First-principles data

Within VASP (PBEsol), the SnMg₂ (C₁) system at a degree of Mg richness of 0.25 is found to have a percentage of {100} facets of 0.000 %, an average work function of 3.40 eV, a WF spread of 0 meV and an average surface stress of 0.0768 N/m. Within VASP (PBEsol), the RuGa (B₂) system at a degree of Ga richness of 0.8 is found to have a percentage of {100} facets of 89.1 %, an area fraction of the dominant facets of 89.1 %, a WF spread of 97 meV and an average surface stress of -1.52 N/m. YZn (B2) at Zn richness 0.2 was studied in our DFT code (PBE, five facets), where its percentage of {100} facets equals 32.1 %, its average work function equals 3.13 eV and its average surface stress equals 0.853 N/m. Al3Sc (L12) at Sc richness 0.8 was studied in our DFT code (PBE, five facets), where its percentage of {100} facets equals 38.3 %, its area fraction of the dominant facets equals 53.3 %, its average work function equals 4.02 eV and its average surface stress equals 1.29 N/m.